Simulation summary

According to r2SCAN+D3(BJ)-ATM, the (100) surface of ZrPd2Al5 [I4/mmm] (10.2 Å film) has a density of states within about 0.2 eV of the Fermi level of 0.342 states/eV per atom.